Calculated properties

- Na2HgSe2 in I4/mmm, (100) surface, 10.6 Å film: LDA (remark: doubtful: the gap is so narrow that the bands may be crossed or inverted) theoretical smallest direct gap 0.030 eV
- BSi2P in I-42d: HSE06 theoretical smallest direct gap 0.969 eV
- LaSeO3F in P21/m, (001) surface, 20.1 Å film: HSE06 theoretical smallest direct gap 5.564 eV
- Mg2Al2S3Te2 in P-3m1, sheet, 1 layer: r2SCAN+rVV10 theoretical smallest direct gap 3.426 eV
- BaHOBr in Pnma, (010) surface, 6.5 Å film: r2SCAN theoretical smallest direct gap 4.886 eV
- BiHgBaNa (110) surface in F-43m, 8.5 Å slab: HISS+SOC theoretical smallest direct gap 0.558 eV
- vacancy-ordered double perovskite rubidium hexachlorozirconate in Fm-3m: sX-LDA theoretical smallest direct gap 4.623 eV
- potassium hydrosulfide (KHS) in Cmcm, (100) facet, 9.3 Å slab: mTASK (remark: doubtful: the result may have an error that comes from the set-up or the analysis) theoretical smallest direct gap 4.820 eV
- MgAs2, slab model of the (001) surface, around 8 Å in thickness: optB88-vdW theoretical smallest direct gap 1.210 eV
- MgGe2I6 in C2/m, sheet, 2 layers: HSE06 theoretical smallest direct gap 3.048 eV
- CaPb2Te3 in Immm, (010) surface, 6.4 Å film: HSE06 theoretical smallest direct gap 1.919 eV
- thortveitite-type calcium pyroarsenate (110) surface, 16.6 Å slab: HSE06 (remark: doubtful: the cells may differ in a second way, such as a distortion that only some of them made, so their differences needn't come from the stated change) theoretical smallest direct gap 5.656 eV
- Al3InP2As2 (010) surface in Cm, 6.0 Å slab: HSE06 theoretical smallest direct gap 1.113 eV
- Pt2TiHfSe8 in C2, two-dimensional crystal, 2-layer: HISS theoretical smallest direct gap 1.609 eV
- Cs2PdBi2 in Cmcm, (010) surface, 22.7 Å film: HSE12 theoretical smallest direct gap 1.423 eV
- MgSnAt4 in C2/m, sheet, 2 layers: HISS+SOC theoretical smallest direct gap 2.037 eV
- Sr2RaF6 (100) surface in I4/mmm, 4.2 Å slab: HSE12 theoretical smallest direct gap 7.915 eV
- In4AlP4As in I-4m2: PBEsol theoretical smallest direct gap 0.699 eV
- PbFCl-type BaFI (100) surface, 9.2 Å slab: HSE06@PBE theoretical smallest direct gap 4.578 eV
- MgHgZnS3 in Imm2, (010) surface, 4.0 Å film: HSEsol theoretical smallest direct gap 2.950 eV
- Zn2MgS2Te (100) surface in Imm2, 10.0 Å slab: LDA theoretical smallest direct gap 1.763 eV
- La2OSe2 in Cmc21, (110) surface, 16.1 Å film: HISS theoretical smallest direct gap 2.743 eV
- ZnSr2O2I2 in I4/mmm, two-dimensional crystal, 2-layer: PBEsol theoretical smallest direct gap 2.676 eV
- BiSrCsBr6 (11-20) surface in P312, 11.5 Å slab: HISS theoretical smallest direct gap 4.082 eV